Calculated properties

Ag<sub>2</sub>ZnSiO<sub>4</sub> [Pc], mobile holes (h⁺)
functional: HSE06 with spin–orbit coupling
S at carrier concentration 1e+18 cm⁻³ and T = 900 K: 854 μV/K
S at carrier concentration 1e+19 cm⁻³ and T = 900 K: 656 μV/K
S at carrier concentration 1e+20 cm⁻³ and T = 900 K: 458 μV/K
S at carrier concentration 1e+21 cm⁻³ and T = 900 K: 259 μV/K

NbSe<sub>2</sub>Cl<sub>2</sub> [P-1], mobile holes (h⁺)
functional: r²SCAN with spin–orbit coupling
remark: The undoped crystal's own electrons and holes change the coefficient by 10 μV/K or more up to 10¹⁸ per cm³ at 900 K, and the second set's often at heavier doping and lower temperature too. Those values hang on the gap, and on giving electrons and holes the same relaxation time. r2SCAN usually makes a gap too narrow. HSE06 gives these bands a gap of 1.87 eV
S at carrier concentration 1e+18 cm⁻³ and T = 900 K: 300 μV/K
S at carrier concentration 1e+19 cm⁻³ and T = 900 K: 543 μV/K
S at carrier concentration 1e+20 cm⁻³ and T = 900 K: 353 μV/K
S at carrier concentration 1e+21 cm⁻³ and T = 900 K: 150 μV/K

GaSiTe [R-3m], mobile holes (h⁺)
functional: r²SCAN with spin–orbit coupling
remark: The undoped crystal's own electrons and holes change the coefficient by 10 μV/K or more up to 10¹⁸ per cm³ at 900 K, and the second set's often at heavier doping and lower temperature too. Those values hang on the gap, and on giving electrons and holes the same relaxation time. r2SCAN usually makes a gap too narrow. HSE06 gives these bands a gap of 1.08 eV
S at carrier concentration 1e+18 cm⁻³ and T = 900 K: 277 μV/K
S at carrier concentration 1e+19 cm⁻³ and T = 900 K: 315 μV/K
S at carrier concentration 1e+20 cm⁻³ and T = 900 K: 145 μV/K

CsAs4F13 [I-4], electrons
functional: r²SCAN with spin–orbit coupling
S at carrier concentration 1e+18 cm⁻³ and T = 900 K: -731 μV/K
S at carrier concentration 1e+19 cm⁻³ and T = 900 K: -533 μV/K
S at carrier concentration 1e+20 cm⁻³ and T = 900 K: -334 μV/K
S at carrier concentration 1e+21 cm⁻³ and T = 900 K: -130 μV/K